DFT results

Compound, Symmetry, Case, Theory, Sb magnetic moment in the lowest-energy configuration [μ_B], Defect relaxation volume in the ground state [Å3], Shortest Sb-Ru distance in the lowest-energy state [Å], Shortest Sb-Si distance in the lowest-energy state [Å]
RuSi, Pm-3m, Sb migration by the interstitial mechanism, r²SCAN, 0, 34.2, 2.62, 2.79